[r²SCAN+rVV10 with HSE06 band edges] rhombohedral BaSiF6(10-10) on cubic CaO(100), fit 2: valence band discontinuity ΔEv (positive if higher in the film) = -4.59 eV, conduction band discontinuity ΔEc (positive if higher in the film) = 0.410 eV
[r2SCAN] YThN2 (space group P4/mmm) (remark: the crystal is unstable): energy released on reaction with solid Cu = 0.08 eV per Cu atom
[r²SCAN+rVV10 with HSE06 band edges] trigonal PtS2(0001) contacted by NaCl-type ThSe(100) (remark: this method failed a lab check: a barrier's change between two metals on one substrate): n-type Schottky barrier = 1.08 eV, p-type Schottky barrier = 0.116 eV
[r²SCAN+rVV10] Fm-3m NiSi2(111) on I4/mmm In(101): interfacial work of separation = 1.42 J m⁻², closest atomic contact across the interface = 2.70 angstrom, interfacial contact potential = 0.714 eV
[r²SCAN+rVV10] film of Cu(001) on MgO(110) (remark: this method failed a lab check: a work of adhesion's change between two substrates): interfacial work of separation = 1.83 J m⁻², Wad (capped at 2γ_metal) = 1.83 J m⁻², Young–Dupré contact angle = 95.4 degrees [measured: Cu on MgO: work of adhesion 1.92 J/m² ((100) face, solid metal particles, ultrahigh vacuum, adsorption calorimetry)]
[r²SCAN+rVV10] BiITe/PbFI van der Waals heterostructure: interface binding energy = 10.2 meV Å⁻², interface spacing = 3.81 angstrom, interface dipole Δ = 0.0683 eV
[r²SCAN+rVV10] orthorhombic Ni2Si(100) on top of orthorhombic Rb2PtS2(001) (remark: this method failed a lab check: work of separation): interfacial work of separation = 1.10 J m⁻²
[r²SCAN+rVV10] film of Sr(111) on Li2O(111): equilibrium interface separation deq = 3.06 angstrom